## monoclinic ZrO2, aluminum at the zirconium position complexed with silicon at the zirconium position, charge state -1, C1 symmetry
DFT-r2SCAN results
average Si–O bond length (4 bonds of the defect Si, 72-site supercell, single k-point): 1.656 Å
average Al–O bond length (2 bonds of the defect Al, 72-site supercell, single k-point): 1.889 Å
net spin magnetic moment: 0 μ_B

## β-Ga2O3 [C2/m], silicon at the gallium position complexed with an oxygen self-interstitial, charge +1, at a 4-fold site of Ga and a 3-fold site of O, Cs symmetry
PBEsol at r2SCAN's lattice results
interatomic distance d_Si–O from the defect Si, averaged over 4 adjacent O atoms: 1.647 Å
O-O bond distance at the defect site: 1.431 Å